C₄H₁₀NO₅Re [Pca2₁] was studied in r2SCAN+D3(BJ), where its first-shell H bond distance (max.) equals 1.098 Å.